Computed values

With r2SCAN+rVV10, we obtain for (H3O)2(NO2)(NO3)3 [P1] a depth of the self-trapped hole's level of 3.74 eV and a hole self-trapping energy of 1.81 eV.
Calculations on CuTa2O6 [Immm, no. 71] with DFT (r2SCAN) yield a net moment of 0.00 μB/atom.
With r2SCAN+rVV10, we obtain for the (211) NaAgSnTe2 surface [Pnma, no. 62] a surface energy of 0.43 J/m2.
With DFT (r2SCAN), we obtain for Ca3SnS4 [Pm-3m, no. 221] a bulk modulus of 61 GPa.
With DFT (r2SCAN), we obtain for Sr2Pt2Al [P3121, no. 152] an energy of formation of -0.95 eV/atom.
Calculations on La2PdO4 [I41/acd, no. 142] with hybrid DFT (HSE06) yield a calculated band gap of 1.40 eV.
With DFT (r2SCAN), we obtain for TiNb3O6 [R-3] a volume of 13.1 Å³/atom.
With DFT (r2SCAN), we obtain for the (110) MoCoGe surface [F-43m, no. 216] a work function of 5.00 eV.
Calculations on a neutral S monovacancy (VS) in K12BaY13BiS25 [P1, no. 1] with DFT (r2SCAN) yield a change of the net moment by a vacancy of 0.00 μB.
With r2SCAN+rVV10, harmonic, we obtain for In2SbSe2 [P-3m1] a lowest optical phonon at Γ (negative if imaginary) by r2SCAN of 15 cm⁻¹, a highest phonon at Γ without the LO shift by r2SCAN of 225 cm⁻¹, a lowest phonon among the waves that double the cell (negative if imaginary) by r2SCAN of 9 cm⁻¹, a most imaginary phonon (negative, or 0 if there is none) by r2SCAN of 0 cm⁻¹, a top of the phonon spectrum by r2SCAN of 226 cm⁻¹ and a mean phonon frequency by r2SCAN of 125 cm⁻¹.
Calculations on Be on the Al site (BeAl) in defect chalcopyrite CdAl2Te4 with the study of a defect (r2SCAN+rVV10, against HSE06's band edges, with one trapped carrier's self-interaction removed) yield a defect's formation energy in mid-gap, under the growth that favours it of 0.12 eV.
With hybrid DFT (HSE06), we obtain for Mg3Zn15Ge2F40 [Pm, no. 6] a calculated band gap with spin-orbit coupling of 4.84 eV, a density of 4.51 g/cm³ and an energy above competing phases of 39 meV/atom.
With derived from HSE06, and from the study of self-trapping (r2SCAN, with the carrier's self-interaction removed), with any spin-orbit correction, we obtain for SrCa2(O2)3 [C2/c, no. 15] a calculated band gap, with any spin-orbit shift, less the depth of the self-trapped hole's level of 2.83 eV.
Calculations on ferroelectric KH2PO4 with DFT (r2SCAN) yield a net moment of 0.00 μB/atom.
With r2SCAN+rVV10, we obtain for K4Zr3Se6 [R-3m] a volume of 27.4 Å³/atom.
With r2SCANh, we obtain for CuIn8Al7O24 [P-6m2, no. 187] an energy of formation of -2.38 eV/atom.